Crystal & Symmetry & System & Functional & Remark & Result \\
\hline
Pb3HfTiMnO9 & P3m1 & - & r2SCAN & - & electron band mass 0.88 m_0 \\
Pb2RuTaO6 & P4/mmm & at 10 GPa & LDA & doubtful: the smearing may have much effect on the result & magnetic moment per atom 0.00 Bohr magnetons per atom \\
H2TaNbO6 & R3 & - & PBEsol & - & formation energy -2.03 eV per atom \\
Sr2ZrPbO6 & R3 & - & PBEsol & - & formation energy -2.58 eV per atom \\
BaSr3Zr4O12 & P-42m & biaxially strained by +0.5% in the (001) plane & rigid-ion Morse (force field) & - & energy difference ΔE with respect to the unstrained lattice 0.720 meV/atom; mean in-plane normal stress in the tension-positive convention 1.624 GPa \\
CdMnS2 & Cm & biaxially strained by +0.5% in the (100) plane & LDA & - & electron band mass 1.23 m_0 \\
In2Ga2BAs5 & R3m & biaxially strained by -4.5% in the (0001) plane & MACE-MPA-0 (machine-learned potential) & - & energy difference ΔE with respect to the unstrained lattice 39.33 meV/atom; mean in-plane normal stress in the tension-positive convention -5.865 GPa \\
InMnVCl6 & P312 & - & r2SCAN & - & electronic DOS in a window of about ±0.2 eV centered on the Fermi energy 0.392 states/eV per atom; spin polarization around the Fermi energy 98.28 %; maximum site-projected spin moment 4.476 μ_B \\
V6WNb & P4/mmm & - & SevenNet-l3i5 (machine-learned potential) & without LO-TO splitting & highest Γ-point phonon frequency 253 cm-1 \\
Cu4ZnCdAl2Te8 & Amm2 & - & r2SCAN & - & average volume per atom 27.8 Å³ per atom \\
B3 MgSe & - & biaxially strained by +1.5% in the (001) plane & r2SCAN & - & median of the energy distribution of optical transitions 6.814 eV; energy difference ΔE with respect to the unstrained lattice 1.654 meV/atom; mean in-plane normal stress in the tension-positive convention 0.672 GPa \\
MoIrSi & P-62m & - & PBEsol & - & formation energy -0.51 eV per atom \\
In3S4 & C2/m & - & PBEsol & - & electronic DOS in a window of about ±0.2 eV centered on the Fermi energy 0.180 states/eV per atom \\
Cu2TlIn5P4S4 & I-42m & - & PBEsol & - & calculated bandgap energy 0.00 eV \\
MgBr2 & I-42d & - & r2SCAN & - & electron band mass 0.37 m_0 \\
TaAg8 & I4/mmm & - & SevenNet-0 (machine-learned potential) & without LO-TO splitting & highest Γ-point phonon frequency 146 cm-1 \\
Nb4V & I4/m & - & PET-OMat-S (machine-learned potential) & - & frequency of the lowest Γ-point optical mode (negative values denote imaginary frequencies) 119.7 cm-1 \\
In5GaSb3As3 & Cm & - & WC & - & calculated bandgap energy 0.00 eV \\
WMo5Al2 & P-4m2 & - & HSE06 & - & formation energy -0.22 eV per atom \\
Pb3ZrTiSnO9 & Cm & biaxially strained by -0.5% in the (010) plane & mBJ & - & calculated bandgap energy 3.35 eV \\
HgBe2Zn2STe4 & P1 & - & r2SCAN & - & formation energy -0.49 eV per atom \\
Mg2Pt2Si3 & C2/m & - & r2SCAN & - & electronic DOS in a window of about ±0.2 eV centered on the Fermi energy 0.271 states/eV per atom \\
Cs2CeBr6 & P-3m1 & on the lattice of Cs2CeCl6 & r2SCAN & - & elastic stiffness constant C33 49.17 GPa; elastic stiffness constant C44 11.15 GPa; Poisson's ratio (Hill) 0.316; longitudinal acoustic velocity (polycrystalline average) 3.075 km s⁻¹; speed of sound (shear waves, polycrystal) 1.594 km s⁻¹; Debye temperature ΘD from the average sound velocity 165.6 K \\
Sc2NiCu2 & I4/mmm & - & PBEsol & - & electronic DOS in a window of about ±0.2 eV centered on the Fermi energy 0.503 states/eV per atom \\
ZnP2 & R3m & biaxially strained by -1% in the (11-20) plane & PBEsol & - & electronic DOS in a window of about ±0.2 eV centered on the Fermi energy 0.306 states/eV per atom; mean Fermi velocity ⟨vF⟩ 9.824 10⁵ m/s; energy difference ΔE with respect to the unstrained lattice 1.674 meV/atom; mean in-plane normal stress in the tension-positive convention -1.677 GPa \\
C2Cl16Si6 & P-1 & - & HSE06+D3(BJ) & - & calculated bandgap energy 5.85 eV \\
Ca2PtNiO6 & R-3 & - & mBEEF & doubtful: it includes the strain energy of another functional's geometry & formation energy -1.76 eV per atom \\
FeCo2Pt4Ni & P2/m & +1% biaxial strain in the (100) plane & N12 & - & electronic DOS in a window of about ±0.2 eV centered on the Fermi energy 1.190 states/eV per atom; spin polarization around the Fermi energy -60.90 %; maximum site-projected spin moment 2.792 μ_B \\
In2Al4N3Sb3 & Cm & - & PBEsol & doubtful & electronic DOS in a window of about ±0.4 eV centered on the Fermi energy 0.151 states/eV per atom \\
K4Cu2PSb & Amm2 & - & PBEsol & - & average volume per atom 28.7 Å³ per atom \\
FeSi5 & I4/mcm & on the lattice of FeGa5 & HSE12 & - & calculated bandgap energy 0.00 eV \\
UPtSn & F-43m & - & HSE03 & - & magnetic moment per atom 0.70 Bohr magnetons per atom \\